Simulation summary

Crystal & Symmetry & Functional & Remark & Formation energy [eV per atom] \\
\hline
CuPt-ordered InGaAs$_2$ & - & SCAN & doubtful: it includes the strain energy of another functional's geometry & -0.33 \\
HfTiMo$_2$S$_8$ & C2/m, no. 12 & PET-MAD-S 1.6 (machine-learned potential) & - & -1.13 \\
Cs$_3$SbAsI$_9$ & P3m1, no. 156 & PET-OMat-S (machine-learned potential) & - & -1.00 \\
ZrTi3N4 & Cmmm & PET-OMat-S (machine-learned potential) & - & -1.75 \\